First-principles data

Q: What does PET-MAD (a learned potential) give for the O-doped Ir Σ11(113) grain boundary with one loose-site substitution per 2-fold cell?
A: The ΔE_seg per defect is -0.0983 eV, the grain boundary energy per unit area is 0.387 J/m^2 and the grain boundary expansion is 0.724 Å.

Task: estimate the PET-MAD (a learned potential) result for the Ru (10-11) GB (2× supercell) with interstitial C (site 3) and a host vacancy (loose site).
Answer: ΔE_seg per defect -0.126 eV and grain boundary expansion 0.697 Å

Task: estimate the PET-MAD (a learned potential, unrelaxed) result for sample 1 of Si0.5Ge0.5 contacted by amorphous Ni0.50(Si,Ge)0.50 with the Si atom at site 2 of plane 2 (adjacent to 2 Ge and 2 Si) replaced by Ga.
Answer: impurity segregation energy from the bulk 0.0213 eV

Task: estimate the r2SCAN (VASP, relaxed) result for Se for Si in plane 1 (site 1, with 4 Si as neighbours) at a contact of amorphous Ti0.50Si0.50 on Si, sample 19.
Answer: impurity segregation energy from the bulk -1.15 eV, ΔSBH for electrons -0.106 eV and dopant-induced volume change 9.05 Å3

Task: estimate the PET-MAD (a learned potential) result for O hopping along NH(for O)-Si⁴⁺-O in amorphous SiO2, model A (around 116: Si-O-Si 154° and 141°).
Answer: energy change ΔE of the diffusion jump 1.56 eV and energy barrier for the hop 2.83 eV

Q: What does PET-MAD (a learned potential) give for a (11-21) grain boundary in Ru with S for its tight atom?
A: The ΔE_seg per defect is 0.178 eV, the grain boundary energy per unit area is 0.816 J/m^2 and the grain boundary expansion is 0.705 Å.

Task: estimate the PET-MAD (a learned potential, unrelaxed) result for Se_Ge at the a-Ti0.50Ge0.50/Ge contact (sample 2, plane 1, site 3, neighbours: 2 Ti, 4 Ge).
Answer: impurity segregation energy from the bulk -1.46 eV

Task: estimate the r2SCAN (VASP, relaxed, k points: 4) result for Ga for Si in plane 3 (site 1, with 3 Ge and 1 Si as neighbours) at a contact of amorphous Ti0.50(Si,Ge)0.50 on Si0.5Ge0.5, sample 17.
Answer: impurity segregation energy from the bulk -0.273 eV, ΔSBH for electrons 0.519 eV and dopant-induced volume change -0.377 Å3

Q: What does PET-MAD (a learned potential) give for N hopping along C(for Si⁰)-Si³⁺-S(for O) at a rough Si(001)/SiO2 interface (entry 19: Si-Si 2.35 Å, Si-O-Si 140°)?
A: The E_f (relative to the atom in c-Si) is -1.39 eV and the energy barrier for the hop is 2.25 eV.

Task: estimate the a tunnelling model on HSE06 (our DFT code, unrelaxed) result for P substituting for Si in plane 5 (site 1, 4 Si neighbors) at the a-Co0.50Si0.50/Si interface, sample 1.
Answer: log₁₀(ρ_c in Ω·cm²) -9.41

Task: estimate the r2SCAN result for a Σ11(113) grain boundary in Cu with O in hole 1, in a 2-fold cell.
Answer: ΔE_seg per defect -0.659 eV, grain boundary energy per unit area -0.142 J/m^2 and grain boundary expansion 0.426 Å

Q: What does r2SCAN (our DFT code, on a learned potential's structure) give for a Σ11(113) grain boundary in Cu with C in hole 1, in a 2-fold cell?
A: The GB resistance-area product (RA) is 0.5278 fΩ m².